the aqueous cleavage of the Si-Si bond of SiHF-Si on an edge of a ten-atom cage cut from silicon and capped with H, as on a (100) face (a cluster model of silicon) by water (helped by NH3) (3 further explicit waters, etchant at 1 mol/L, associative path) was studied in ωB97M-V/SMD//B3LYP-D4 (remark: this method missed its lab check), where its complexation free energy at 25 °C (reactant complex minus separated reactants) equals 23.9 kJ/mol, its ΔG‡(TS1) vs. separated reactants (Si–O formation + H transfer, 25 °C) equals 26.6 kJ/mol, its ΔG of the first intermediate (adduct) vs. separated reactants at 25 °C equals 11.0 kJ/mol, its Gibbs free energy change at 25 °C from the separated reactants to the second intermediate, with the bond broken and a new group bonded to the central atom equals 16.5 kJ/mol, its free energy of the third activated complex (H transfer) relative to the sum of the individual reactant free energies at 25 °C equals 24.2 kJ/mol and its relative Gibbs energy of the post-reaction complex (25 °C, separated reactants as zero) equals -65.2 kJ/mol.
The removal of one surface atom as Ta(g) on initially bare Ta(110), after adsorbing 1.1 O per nm² (0.92 nm² cell) was studied in RPBE//r2SCAN+rVV10 (remark: not checked against measurements; an upper bound), where its lowest removal energy found among the sites, with any ligands supplied by the surface equals 8.35 eV.
Within rev-vdW-DF2, the band of the O-H stretch of weakly hydrogen-bonded OH bonded to two Al and Hf (2 modes per cell) at the reacting site before the step O-H* + (O)2HfCl2* → (O)3HfCl* + HCl (earlier: HfCl4 binds at O-H and loses Cl as HCl, then the grafted group loses Cl as HCl to another O-H) on hydroxyl-terminated α-Al2O3(0001) (15.3 μ-OH/nm²) (supercell cross-section 1.4 nm²) (remark: not checked against measurements) is found to have a surface-normal component of the infrared intensity per cell of 42 km/mol.
Within PBEsol, a random distribution of Zr on the Al sublattice of aluminum (Fm-3m) (concentration of 2.9 per 100 host sites) is found to have a typical spacing from one zirconium atom to the closest other zirconium atom of 4.50 angstrom, a typical separation of Zr from its nearest Al neighbour of 2.84 angstrom and a typical spacing from one aluminum atom to the closest other aluminum atom of 2.82 angstrom.
A Co-for-Y substitution in cubic yttria (ground-state configuration in each charge state) was studied in HSE06 (remark: the supercell may bias an open shell's anisotropy; not checked against measurements), where its lowest eigenvalue of the elastic dipole tensor in charge state -1, with the Fermi level at the VBM (positive for lattice expansion) equals -6.4 eV, its middle eigenvalue of the elastic dipole tensor, charge state -1, E_F at the valence band maximum (positive for lattice expansion) equals -6.4 eV and its elastic dipole tensor, max. principal value (q = -1, E_F at VBM, > 0 for expansion) equals -2.5 eV.
the aqueous conversion of [Sr(C6H5O2)(H2O)7]⁺ (square antiprismatic, singlet, ligand bound by 1 phenolic O, protonated at phenolic O) to [Sr(C6H5O2)(H2O)6]⁺ (dodecahedral, singlet, ligand bound by 1 phenolic O and 1 phenolic OH, protonated at coordinated phenolic O) (balanced by liquid water; ligand, in any protonation state: catecholate) was studied in ωB97M-V/SMD//B3LYP-D4 with 12 explicit outer waters and a learned potential's vibrations (remark: not checked against measurements; unsure by about 10 kJ/mol), where its change in standard Gibbs free energy at 25 °C equals 4.0 kJ/mol.
An ordered monolayer of the carboxylic acid C9H18O2 (R-COOH → RCOO* + ½ H2, R = octyl) on bare tetragonal W2N(001), of the β-Mo2N type (3.64 molecules per nm², 2 per cell) was studied in r2SCAN+rVV10 on rev-vdW-DF2 geometries (remark: this kind of calculation missed its lab check; such changes were mostly too negative), where its overlayer-induced change in work function ΔW equals -1.37 eV.
the gas-phase ligand exchange Ni(CH2CHCH2)Cp + SiH2I2 → NiCpI + SiH2ICH2CHCH2 was studied in ωB97X-D3(BJ), where its relative entropy ΔS of the singlet TS in step 1 of 2 at 298 K and 1 bar (separated reactants as zero) equals -184.5 J/(mol K) and its zero-point part of the activation enthalpy with respect to the separated reactants in step 1 of the 2-step singlet mechanism equals 2.2 kJ/mol.
A F-for-O substitution next to a Li-for-Ga substitution in beta-gallium(III) oxide (C2/m) (charge 0, spin 1/2, on the Ga site with 4 O at a mean 1.84 Å and the O site with 3 Ga at a mean 1.91 Å, about C1 symmetry, nucleus: O with 2 Ga at 1.89 to 2.02 Å and 1 Li at 1.95 Å, with the most spin) was studied in r2SCAN on HSE06 geometries (remark: in a test radical the isotropic part was over 25% off the all-electron value), where its ¹⁷O Fermi contact term equals -102 MHz and its electron–nuclear dipolar coupling constant T for ¹⁷O (A∥ = A_iso + 2T) equals -117 MHz.
Within LAK on r2SCAN geometries, an O atom (bonded to 4 In; 3.46 Å from the defect) at interstitial H (charge +1; as a hydroxyl; nearest metals In at 2.6 Å, In at 2.7 Å, In at 2.7 Å, Ga at 2.8 Å and In at 3.0 Å) in a-InGaZnO (In:Ga:Zn = 3:2:1) (remark: such values missed their lab check; a learned potential made the glass) is found to have an oxygen-17 quadrupolar coupling C_Q of 2.68 MHz.
Interstitial Ti in luzonite Ga3AlAs4 (P-43m) (an ordered alloy) was studied in DD-RSH-CAM (remark: a lower state may be missing; a further charge may be stable; this method missed its lab check), where its q_max (stable charge states) equals 2 e and its lowest stable net charge equals 0.00 e.
Within transition-state theory on HSE06-D3(BJ)//r2SCAN+rVV10, the reaction SiH3* → SiH2* + H* (decomposition of an adsorbed fragment; the group's H moves to a surface N atom that is two bonds from its site, and its Si atom bonds to a surface In atom that is three or more bonds from its site) at two bonded surface atoms (In-H and N-SiH3) on otherwise clean InN(10-10) (1.61 nm² cell) (remark: r2SCAN+rVV10 missed its lab check on barriers) is found to have a common logarithm of the reaction rate constant over the barrier (s⁻¹) at T = 400 °C of 4.2, a common logarithm of the reaction rate constant over the barrier (s⁻¹) at T = 550 °C of 5.8 and a common logarithm of the reaction rate constant over the barrier (s⁻¹) at T = 700 °C of 6.9.
Ta at the coincidence interface of W(001) with TiN(001) (one solute atom per 0.80 nm², matched at 8:9 surface cells, rotated by 45°, TiN strained by -0.2% and -0.2%) was studied in PBEsol (remark: the same calculation in r2SCAN missed its lab check; an idealized interface, with no sites tried inside the TiN), where its solute-induced change in the work of separation per solute atom in the Rice-Wang model, solute on the TiN side after fracture (negative = embrittling) equals 4.93 eV.
Within HSE06, C on Si's site next to interstitial H in 3C-SiC (F-43m) (3C polytype, charge 0, spin 1/2, about C3v symmetry, nucleus: Si with 4 C at 1.88 to 1.90 Å, 2.63 Å from the atom with the most spin, mean of 3 alike) (remark: the isotropic part lacks core polarization) is found to have a ²⁹Si A-tensor principal component of least magnitude of -43.3 MHz, an intermediate-magnitude principal value of the ²⁹Si hyperfine tensor of -44.6 MHz and a largest-magnitude principal component of A(²⁹Si) of -52.8 MHz.
Within PBEsol, ZnS (wurtzite), Cd content 41.7% of cation sites (no applied stress, one SQS realization with cell contents Zn28Cd20S48) (remark: not checked against measurements) is found to have an ε_11^S (static, ⊥ c) of 9.14, a low-frequency dielectric constant for E ∥ c, clamped cell of 9.70, a high-frequency dielectric constant perpendicular to the c axis of 6.12 and an ε∞ (E ∥ c) of 6.25.
Within RPBE//rev-vdW-DF2, *N2O → *NO + *N on CH2CHCH2*-precovered Ir(111), 2.9 CH2CHCH2* nm⁻² (cell cross-section 1.03 nm^2) (remark: the barrier may be far too high, as the path may not begin at the reactant's lowest pose; the reactant is unbound in this method, so this means little) is found to have an activation energy (E_a) relative to the adsorbed reactant state of 0.87 eV.
the TS of Ta-O bond scission in TaO(OH)2-OTaO(OH)2 (Ta2O5 cluster model) via acid hydrolysis by H3O⁺ in aqueous solution (4 further explicit waters, etchant at 1 mol/L, hydrolysis; at this point: Ta-O breaks) was studied in ωB97M-V/SMD//B3LYP-D4, where its Ta(central)–O(leaving) Wiberg index equals 0.04.
Within optB88-vdW//rev-vdW-DF2, AlH3(N(CH3)3) adsorbed on Al/Rh-terminated RhAl(110) precovered with 15.8 Al per nm² (cell cross-section 1.01 nm^2) (remark: the same calculation in rev-vdW-DF2 missed its lab check on clean surfaces; the surface itself rearranges; an adsorbed state may be short-lived; it may split as it lands) is found to have an adsorption energy difference from the bare surface (positive if weaker) of 1.65 eV.
Within transition-state theory with Eckart tunneling on PW6B95-D3(BJ)//ωB97X-D3(BJ), the exchange reaction SiH2ClCH3(g) + SiH4(g) → SiH3Cl(g) + SiH3CH3(g) (remark: not checked against measurements) is found to have a log10 rate constant (cm3 molecule-1 s-1, 100 °C, high-P limit) of -50.3, a log10 rate constant (cm3 molecule-1 s-1, 200 °C, high-P limit) of -42.6, a log10 rate constant (cm3 molecule-1 s-1, 300 °C, high-P limit) of -37.5 and a log10 rate constant (cm3 molecule-1 s-1, 400 °C, high-P limit) of -33.9.
The reaction Si-CH3 + HBr → Si-Br + CH4 of one molecule with one Si-CH3 bond in non-crystalline SiC hydrogenated to 42 at.% H (cell formula Si40C44H60) (bond length 1.87 Å, one bond selected for a low transition-state energy, attacked Si (CN: 1 H, 3 C), leaving C (CN: 3 H, 1 Si) at 107°, 112° and 114° to the Si–C bond) was studied in r2SCAN+rVV10 (remark: the glass is a bond-switching model), where its zero-point vibrational energy correction for the pre-reactive complex with respect to the separated molecule and glass equals 0.06 eV and its zero-point vibrational energy correction to ΔE_rxn (from the separated molecule and glass, by-product taken out to the gas phase) equals 0.08 eV.
A Ga-for-Al substitution next to a Zn-for-Al substitution in wurtzite aluminum nitride (charge +1, spin 1, about Cs symmetry, nucleus: Al with 4 N at 1.87 to 1.91 Å, 1.91 Å from the atom with the most spin) was studied in PBEsol on HSE06 geometries, where its ²⁷Al nuclear quadrupole coupling constant (NQCC) equals 3.59 MHz and its site spin magnetisation (Voronoi-cell integration) equals 0.002 electrons.
Within r2SCAN molecular dynamics, the recoil ejection of HfF5 from the surface of fluorinated monoclinic HfO2(-111), with 18.3 F per nm² (kick along the outward normal to the group HfF5 as a whole with ligands that it shared with its neighbours, which has 3 Hf-O and 7 F-Hf bonds to the surface and whose Hf lies 1.78 Å below the highest atom, 1.31 nm² cell at 0 K, one trajectory after a recoil of 11.4 eV, the departing fragment being the kicked atoms with any ligands that hung on them, less any that have broken away) (remark: may be off, as the trajectory didn't conserve energy well) is found to have a force opposing the fragment's departure at 20.04 fs of 8.89 eV/Å, a force opposing the fragment's departure at 44.04 fs of 3.92 eV/Å, a force opposing the fragment's departure at 74.04 fs of 2.73 eV/Å, a force opposing the fragment's departure at 109.49 fs of 3.20 eV/Å, a force opposing the fragment's departure at 157.51 fs of 1.81 eV/Å and a force opposing the fragment's departure at 214.01 fs of 0.86 eV/Å.
Mn in place of Si at the coincidence-lattice heterointerface of C54 TiSi2(001) and N-terminated wurtzite AlN(000-1) (solute coverage of one atom per 0.79 nm², surface unit cells matched 4:9, relative rotation 0.1°, 2.5% and 1.9% strain on AlN, a < b < c setting) was studied in r²SCAN (remark: not checked against measurements; an idealized interface, with no sites tried inside the AlN; the conductor would break within itself first; the fracture surfaces are metastable), where its surface segregation energy of a substitutional solute from bulk TiSi2 onto the TiSi2 fracture surface (< 0 when bound) equals -1.53 eV.
the aqueous conversion of [Fe(C6H4O2)(OH)(H2O)2]⁻ (distorted trigonal bipyramidal, quintet, ligand bound by 2 phenolic O) to [Fe(C6H4O2)(OH)(H2O)]⁻ (tetrahedral, quintet, ligand bound by 2 phenolic O) (balanced by liquid water; ligand, in any protonation state: catecholate) was studied in ωB97M-V/SMD//B3LYP-D4 with no outer waters (remark: not checked against measurements), where its change in standard Gibbs free energy at 25 °C equals 1.1 kJ/mol.
Within LAK on r2SCAN geometries, an O atom (bonded to 4 Zn; 3.38 Å from the defect) at interstitial H (charge -1; as a hydroxyl; nearest metals Zn at 2.2 Å, Zn at 2.3 Å, Zn at 2.4 Å, Zn at 2.4 Å and Zn at 2.5 Å) in non-crystalline In-Zn oxide of metal composition In:Zn = 1:5 (remark: such values missed their lab check; a learned potential made the glass; metals trap two of the electrons, and in HSE06 such forms are almost never as stable as charge +1; includes a lasting rearrangement of the glass) is found to have an oxygen-17 quadrupolar coupling C_Q of -2.40 MHz.
Within LAK on r2SCAN geometries, an O atom (bonded to 4 In; 3.23 Å from the defect) at an O vacancy (charge 0; the missing O was bonded to 3 In; nearest metals In at 1.8 Å, In at 1.9 Å, In at 2.4 Å, Zn at 3.0 Å and In at 3.8 Å) in non-crystalline In-Zn oxide of metal composition In:Zn = 5:1 (remark: such values missed their lab check; a learned potential made the glass) is found to have an oxygen-17 quadrupolar coupling C_Q of 1.41 MHz.
Au migration by the vacancy mechanism in HfC (Fm-3m) (on C's site, paired with a vacancy of C) was studied in r²SCAN, where its Bader charge on Au at the saddle point equals -1.05 e, its magnetic moment of Au at the transition state equals 0 μB, its transition-state relaxation volume equals 23.8 Å3, its nearest gold-carbon distance at the transition state equals 2.30 angstrom and its nearest gold-hafnium distance at the transition state equals 2.55 angstrom.
Within r2SCAN+rVV10, monoclinic (P21/c) Hf0.5Zr0.5O2 with Cr on 12.5% of the cation sites and compensating vacancies on 3.12% of the O sites (stress-free, one quasi-random Hf14Zr14Cr4O62 cell) (remark: not checked against measurements) is found to have an energy above the polar orthorhombic phase (Pca2_1) of -47.4 meV per formula unit.
Within r2SCAN molecular dynamics, the recoil ejection of SiF from the surface of α-quartz SiO2(0001) + 0.7 HF nm⁻² (added to the bare, siloxane-closed surface) (single trajectory, recoil energy 23.94 eV, whole SiF group kicked along the outward surface normal, 3 Si–O bonds to the surface, group's Si atom 1.52 Å below the topmost atom, 1.44 nm² cell, 0 K) is found to have a SiF height at 58.77 fs relative to its initial position of 3.51 angstrom, a SiF height at 71.03 fs relative to its initial position of 4.01 angstrom and a SiF height at 84.41 fs relative to its initial position of 4.53 angstrom.
A Rh-for-Zn substitution in MgZnSe2 (P-4m2) (alloy with an ordered atomic arrangement) was studied in r2SCAN+rVV10 (remark: the spin is unsure), where its local magnetic moment on the Rh atom in charge state 0, within its PAW sphere equals 1.91 μB and its local magnetic moment on the Rh atom in charge state -1, within its PAW sphere equals 1.44 μB.
Within r2SCAN + one-dimensional multiphonon theory with HSE06 coupling, a Fe-for-Ga substitution next to a N vacancy defect in wurtzite gallium(III) nitride (spin state with total moment 4 μB for defect charge 0 and 3 μB for defect charge -1) (remark: other routes probably dominate; such values missed their lab check badly, and real capture can be far faster) is found to have a direct multiphonon electron capture cross-section at room temperature, charge state 0 of 1.1e-18 cm².
An In atom (bonded to 6 O at 2.10 to 2.31 Å) in amorphous In-Zn oxide (In:Zn = 2:1) (defect-free, quenched sample 5) was studied in HSE06 on r2SCAN geometries (remark: such values missed their lab check, which had only other elements; a learned potential made the glass), where its C_Q(¹¹⁵In) equals 151 MHz.